DFT results

[rev-vdW-DF2 in Quantum ESPRESSO on VASP's geometries] 2L WSe₂ (3R, AbA/BcB), under -4% biaxial strain, stacking listed bottom to top, anions in uppercase (remark: not checked against measurements): electrostatic potential jump from the vacuum below to the vacuum above = -34.7 mV
[DFT-r2SCAN] sulfur volume diffusion in crystalline fcc rhodium (remark: this method missed its lab check): E(substitutional S) − E(most stable S state there) = 0.00 eV, energy of the S–vacancy pair on the Rh lattice sites above the S ground-state configuration there = 1.12 eV, energy difference between the S interstitial or interstitialcy and the most stable state of S there = 0.86 eV
[optB88-vdW on rev-vdW-DF2 geometries] bare Cu(100), ordered monolayer of the alkyne C6H10 (R-C≡CH → RCC* + ½ H2, R = butyl), 4.51 molecules per nm², 2 per cell (remark: not checked against measurements; noisy by about 0.05 eV): work function of the bare surface = 4.83 eV
[optB88-vdW//rev-vdW-DF2] reaction Ni(EtCp)2* → Ni(EtCp)* + (EtCp)* on Ni-terminated δ-Ni2Si(100) (axes b < a < c) (remark: this method puts whole depositions too far uphill): energy change of the surface reaction, each species adsorbed on its own = -2.36 eV
[rev-vdW-DF2] pyridine adsorbed on the clean Pd(111) surface, 0.95 intact molecules per nm² (remark: the same calculation in r2SCAN+rVV10 missed its lab check): adsorption energy (negative if bound) = -1.87 eV
[DFT-r2SCAN] W (Im-3m) (remark: not checked against measurements): total EPC strength λ = 0.254, transport electron-phonon coupling constant λ_tr = 0.257, ω_ln (log-averaged phonon frequency) = 19.4 meV; vs experiment: electron–phonon coupling constant 0.28 (empirical, from tunnelling, Tc and specific heat)
[PBE0-D3(BJ) on r²SCAN+rVV10 geometries] low-density amorphous SiO₂, one N2 molecule, at the migration bottleneck of one glass model, inside a ring with 8 Si and 8 O members, centred 2.76 Å from the nearest atom before gas insertion, tightest contact 2.84 Å from guest N to host O (remark: not checked against measurements; the glass is a bond-switching model; one of the path's saddles is unconfirmed, so the barrier may be too low; the top is approximate, as no saddle converged): activation energy for permeation, from the gas phase to the top of the easiest path through the glass = -0.08 eV, overall diffusion barrier along the optimal minimum-energy path (MEP) through the glass, referenced to the lowest-energy site = 0.22 eV
[DFT-HSE06] a-InGaZnO (In:Ga:Zn = 1:2:1) with one O atom replaced by N, where the removed O had bonds to Ga (1.88 Å), Zn (2.03 and 2.12 Å) and In (2.32 Å) (remark: a learned potential made the glass; not checked against measurements, and a related check on crystals missed; a single hole may be bound too weakly; one site in one model): (+/0) charge transition level below the CBM = 1.17 eV, (0/-) charge transition level below the CBM = 1.65 eV, (+/0) charge transition level above the VBM = 1.56 eV, (0/-) charge transition level above the VBM = 1.09 eV
[r²SCAN on HSE06 geometries] 4H-silicon carbide (P6₃mc), iron dopant on a silicon site, at the h site of the Si sublattice in 4H, 0 charge state, total spin 2, near-Cs symmetry: total carbon spin population = 0.36 electrons, total iron spin population = 3.37 electrons, total silicon spin population = 0.27 electrons
[DFT-HSE06] rutile tin dioxide, oxygen self-interstitial, charge +1, spin 1/2, about C1 symmetry, nucleus: Sn with 6 O at 2.04 to 2.09 Å, 3.41 Å from the atom with the most spin: spin density integrated over the atom's Voronoi cell = 0.000 electrons
[DFT-r2SCAN] amorphous phase of In-Ga-Zn-O with 3:2:1 cation stoichiometry, H atom (of a hydroxyl; nearest O at 0.985 and 1.75 Å; its O has In at 2.15 Å (which has 6 O), In at 2.19 Å (5 O), Zn at 2.42 Å (5 O)) at interstitial H (charge +1; as a hydroxyl; nearest metals In at 2.4 Å, In at 2.6 Å, Ga at 2.6 Å, Ga at 2.6 Å and Zn at 2.7 Å) (remark: such values missed their lab check, which had only other elements; a learned potential made the glass): electric quadrupole coupling constant C_Q of the ²H nucleus = 0.232 MHz, EFG tensor asymmetry = 0.07
[ωB97M-V//ωB97X-D3(BJ)] the product complex of the gas-phase ligand exchange Rh(acac)(cod) + AlH3 → RhH(cod) + AlH2(acac), singlet; acac: acetylacetonate, cod: 1,5-cyclooctadiene (remark: not checked against measurements): enthalpy change from the free reactants at 298 K = -271.1 kJ/mol
[HSE06 on r²SCAN geometries] amorphous In-Ga-Zn oxide (In:Ga:Zn = 2:2:1), Ga atom (bonded to 5 O; 3.43 Å from the defect) at interstitial H (charge -1; as H on metal; nearest metals Zn at 1.6 Å, In at 2.3 Å, In at 2.6 Å, Ga at 3.4 Å and In at 3.6 Å) (remark: such values missed their lab check; a learned potential made the glass; usually not the lowest form at this charge): ⁷¹Ga C_Q = 20.7 MHz
[PBEsol on HSE06 geometries] wurtzite aluminum nitride (P6₃mc), oxygen dopant on a nitrogen site complexed with a nitrogen vacancy, charge -1, spin 1/2, about Cs symmetry, nucleus: Al with 4 N at 1.88 to 1.91 Å, 3.44 Å from the atom with the most spin, mean of 2 alike: spin density integrated over the atom's Voronoi cell = 0.006 electrons
[rev-vdW-DF2 with spin-orbit coupling] AbC AcB-stacked antiparallel bilayer PtSe₂, under -4% biaxial strain, stacking listed bottom to top, anions in uppercase (remark: not checked against measurements): avg. ESP at upper-layer atoms minus avg. ESP at lower-layer atoms = 65.0 mV
[r²SCAN+rVV10] molybdenum disulfide (P6₃/mmc), 2H, uniaxial tensile stress along [21̄1̄0] (remark: the structure may change to another form before the highest stress): lowest phonon frequency at 16.2% tensile strain (small-supercell wavevectors, translational modes excluded, negative if imaginary) = 0.62 THz
[LAK] Ba2Pd (Pnma), r2SCAN structure, axes b < a < c: ρ₀λ product along a (constant mean free path approximation) = 25.6 ×10⁻¹⁶ Ω m², (ρ₀λ)_b, constant mean free path = 27.3 ×10⁻¹⁶ Ω m², ρ₀λ product along c (constant mean free path approximation) = 60.3 ×10⁻¹⁶ Ω m², ratio λ/⟨σ⟩ of mean free path to direction-averaged conductivity (constant λ) = 32.5 ×10⁻¹⁶ Ω m²
[rev-vdW-DF2 on r²SCAN+rVV10 geometries] hydrogenated amorphous silicon carbonitride (SiCN:H) with 21% H (modelled as Si46N32C26H28), reaction Si-H + H2O → Si-OH + H2 of one molecule with one Si-H bond, at one 1.49 Å bond picked as typical, with the attacked Si bonded to 1 H, 1 N and 2 C, and the leaving H to 1 Si (remark: the same calculation in r2SCAN+rVV10 missed its lab check on reaction energies; the glass is a bond-switching model; other bonds change too; this glass's gap and easiest reactions may be those of defects): overall reaction energy from the separated molecule and glass to the reacted glass and gaseous by-product (negative if exothermic) = -0.84 eV
[DFT-PBEsol] Rh2Si (Pnma), jump of one host Si atom into a neighboring Si vacancy, 3.5 Å jump with fractional vector 0.45, -0.5, 0.21 (remark: not checked against measurements): migration barrier = 3.19 eV
[transition-state theory on HSE06-D3(BJ)//r²SCAN+rVV10] m-ZrO₂(1̄11) hydroxylated with 4.5 bridging OH nm⁻², reaction EtOH → OEt* + H* (by O-H scission; EtOH = ethanol), 1.33 nm² periodic slab, gas held at 10 Pa (remark: r2SCAN+rVV10 missed its lab check on sticking probabilities; a lower path may exist; includes a rearrangement of the surface; the product can fall back, so it assumes a further step that takes 1 s; with estimated vibrations): log10(net TOF / s⁻¹) at 150 °C, without competing reactions = -3.3, log10(net TOF / s⁻¹) at 250 °C, without competing reactions = -2.7, log10(net TOF / s⁻¹) at 350 °C, without competing reactions = -3.7, log10(net TOF / s⁻¹) at 450 °C, without competing reactions = -4.8
[LAK] ZrNiGa (P6̄2m) (remark: not checked against measurements; the lattice has imaginary phonons at 295 K in one or more functionals): ρ₀λ product along a (constant mean free path approximation) = 316 ×10⁻¹⁶ Ω m², ρ₀λ product along c (constant mean free path approximation) = 8.97 ×10⁻¹⁶ Ω m², directionally averaged resistivity–mean free path product, constant-λ approximation = 25.5 ×10⁻¹⁶ Ω m²
[rev-vdW-DF2] conversion of adsorbed CH₂C(C)C(CH)CH₂ and adsorbed oxygen into adsorbed CH₂C(C)C(C)CH₂ and adsorbed OH on Ru(101̄5) (remark: this method missed its lab check): transition-state energy relative to the separately adsorbed reactants = 1.45 eV
[DFT (LDA)] HfO₂:Gd,Ta (6.25 and 6.25 cat%, respectively) in the monoclinic P21/c phase, fully relaxed, single Hf₂₈Gd₂Ta₂O₆₄ SQS (remark: not checked against measurements): E − E_Pca2_1 = -39.7 meV per formula unit
[ωB97M-V//r²SCAN+rVV10] SiH2I2 adsorbed on Si(111), with one H on each top Si atom, coverage 0.87 per nm², intact (remark: not checked against measurements): adsorption energy (negative if bound) = -0.41 eV
[DFT-PBEsol] sulfur incorporated on the aluminum sublattice at the Σ5 (310) symmetric tilt grain boundary about [001] in CsCl-type NiAl, solute concentration per unit boundary area: 1.29 nm⁻² (remark: not checked against measurements): lowest segregation energy relative to the same kind of site in bulk NiAl (negative if bound) = -1.47 eV
[HSE06 on r²SCAN geometries] amorphous In-Ga-O with In:Ga = 1:1, In atom (bonded to 5 O; 2.78 Å from the defect) at an O vacancy holding two H (charge +2; as one H on metal and a hydroxyl; the missing O was bonded to 2 In and 1 Ga; nearest metals Ga at 1.9 Å, In at 2.3 Å, In at 2.3 Å, Ga at 3.6 Å and In at 3.7 Å) (remark: such values missed their lab check, which had only other elements; a learned potential made the glass): ¹¹⁵In NMR quadrupolar coupling parameter C_Q = 213 MHz
[LAK on r²SCAN geometries] amorphous phase of In-Ga-Zn-O with 5:1:3 cation stoichiometry, O atom (bonded to 2 In and 1 Zn; 3.80 Å from the defect) at an O vacancy holding two H (charge 0; as two H on metals; the missing O was bonded to 3 In and 1 Zn; nearest metals In at 1.9 Å, In at 2.5 Å, In at 2.5 Å, Zn at 2.6 Å and In at 3.6 Å) (remark: such values missed their lab check; a learned potential made the glass): oxygen-17 quadrupolar coupling C_Q = 4.76 MHz
[DFT (LDA)] P21/c Hf₀.₅Zr₀.₅O₂ co-doped with 12.5% La and 6.25% Si on the cation sublattice, charge-compensated by vacancies on 3.12% of O sites, fully relaxed, single Hf₁₃Zr₁₃La₄Si₂O₆₂ SQS: mean static relative permittivity at constant strain = 19.2, minimum principal value of the static relative permittivity tensor at fixed strain = 17.1, intermediate principal static κ at fixed strain = 19.5, maximum principal static dielectric constant, strain-clamped = 21.1
[ωB97M-V//ωB97X-D3(BJ)] the gas-phase dissociation SiH(SiH3)2 → SiH3SiH + SiH3 (remark: not checked against measurements): BDE at 0 K = 2.46 eV
[r²SCAN+rVV10] hydroxylated α-Al₂O₃(0001) (15.3 bridging OH/nm²), band of the bend of OH bonded to two Al (the 4th highest in wavenumber of 4 such; one mode per cell) at the reacting site after the step O-H* + MoOCl4 → O-MoOCl3* + HCl, 1.4 nm² supercell (remark: the product may have lower forms; less sure, as it couples to atoms that were held): relative contribution of the named vibration to the band = 77 %
[PBEsol ΔSCF on r²SCAN+rVV10 geometries] adsorbate-free Mo(110), Cl atom (in ClSi; bonded to Si; one of 2 alike) of reacted Si2Cl6 (split into 2 × ClSi (on Mo) and 4 × Cl (on Mo)), surface concentration Γ = 0.89 nm⁻² (remark: its lab check passed, but had no case like this; other products may be lower): binding energy of the Cl 2p3/2 photoemission line (zero at the Fermi level, calibrated using one measured line) = 199.03 eV
[DFT-r2SCAN] amorphous InGaZnO₄, O atom (bonded to 2 In and 1 Ga; 3.88 Å from the defect) at an O vacancy (charge 0; the missing O was bonded to 3 In and 1 Ga; nearest metals In at 1.7 Å, In at 2.2 Å, Ga at 2.2 Å, In at 2.3 Å and Ga at 3.5 Å) (remark: not checked against measurements; a learned potential made the glass; it may ionize in a larger cell; with the core hole its sign may differ): O 1s binding energy shift without final-state effects, relative to the O average in the defect-free film = -0.71 eV, O 1s BE shift (initial state only, same atom, defective minus pristine) = -0.06 eV